Simulation summary

[DFT (r2SCAN)] Ba1 Cl1 H1 [P4/nmm]: mass per unit volume = 4.12 g cm⁻³, energy relative to competing phases = -42 meV atom⁻¹, E_coh = 3.75 eV atom⁻¹; vs experiment: density 4.08 g/cm³ (PbClF type, 298 K)
[r2SCAN+rVV10] diaspore (AlO(OH)) [Pnma]: mass per unit volume = 3.41 g cm⁻³, energy relative to competing phases = -23 meV atom⁻¹, E_coh = 5.49 eV atom⁻¹; vs experiment: density 3.36 g/cm³ (diaspore, single crystal, approximate, natural mineral)
[r2SCAN+rVV10] As1 B2 Mo5 [I4/mcm]: mass per unit volume = 9.39 g cm⁻³, energy relative to competing phases = 47 meV atom⁻¹, E_coh = 6.02 eV atom⁻¹, density of states at the Fermi energy = 0.64 per eV per atom
[DFT (r2SCAN)] Bi1 La3 O4 Se3 [Amm2]: mass per unit volume = 6.71 g cm⁻³, energy relative to competing phases = 25 meV atom⁻¹, E_coh = 5.56 eV atom⁻¹
[DFT (r2SCAN)] Cs2 In1 Na3 O4 [Ibam]: mass per unit volume = 4.34 g cm⁻³, energy relative to competing phases = 45 meV atom⁻¹, E_coh = 3.32 eV atom⁻¹
[r2SCAN+rVV10] Rh2 Te4 Ti1 [C2/m]: mass per unit volume = 7.77 g cm⁻³, E_coh = 4.38 eV atom⁻¹, density of states at the Fermi energy = 0.396 per eV per atom
[DFT (PBEsol)] Ba2 Ni3 [P-3m1]: mass per unit volume = 5.61 g cm⁻³, density of states at the Fermi energy = 0.89 per eV per atom
[DFT (r2SCAN)] TmCuGa3 [I4mm]: mass per unit volume = 8.54 g cm⁻³, energy relative to competing phases = -13 meV atom⁻¹, density of states at the Fermi energy = 0.18 per eV per atom
[DFT (r2SCAN)] I2 Nb1 [F-43m]: mass per unit volume = 6.37 g cm⁻³, energy relative to competing phases = 142 meV atom⁻¹, E_coh = 3.46 eV atom⁻¹
[DFT (PBE)] NbRh5 [R-3m]: mass per unit volume = 11.56 g cm⁻³, energy relative to competing phases = 19 meV atom⁻¹, E_coh = 6.27 eV atom⁻¹, density of states at the Fermi energy = 0.97 per eV per atom
[r2SCAN+rVV10] H2 Hg1 Zr2 [I4/mmm]: mass per unit volume = 9.20 g cm⁻³, energy relative to competing phases = 18 meV atom⁻¹, E_coh = 3.96 eV atom⁻¹, density of states at the Fermi energy = 0.59 per eV per atom
[r2SCAN+rVV10] Ba1 Ca3 Te4 [R-3m]: mass per unit volume = 4.61 g cm⁻³, energy relative to competing phases = 22 meV atom⁻¹, E_coh = 4.31 eV atom⁻¹